Simulation summary

Formula & Case & Theory & Remark & Quadrupole coupling C_Q of ¹⁷O [MHz] \\
\hline
amorphous oxide of In and Zn in the atomic ratio 1:1 & O atom (bonded to 2 In and 1 Zn; 3.97 Å from the defect) at an O vacancy holding one H (charge +1; as H on metal; the missing O was bonded to 1 In and 3 Zn; nearest metals Zn at 1.7 Å, In at 2.2 Å, Zn at 2.4 Å, Zn at 2.5 Å and In at 3.3 Å) & LAK on r2SCAN geometries & such values missed their lab check; a learned potential made the glass; the sign means little, as η is near 1 & -3.39 \\